DFT results

r²SCAN molecular dynamics predicts that one impact of a neutral 25 eV Cl atom on restructured bare β-Si<sub>3</sub>N<sub>4</sub>(0001) surface (incident along the normal, on a line that passes 1.78 Å from N 0.8 Å below the top and 0.46 Å from Si 1.9 Å below the top, slab at 0 K) (remark: not checked against measurements; one trajectory, not a mean) has a relaxed depth of the remaining Cl relative to the host's highest atom, positive below of -1.4 angstrom and a number of lost slab bonds between the atoms that remain, after relaxing of 0.00.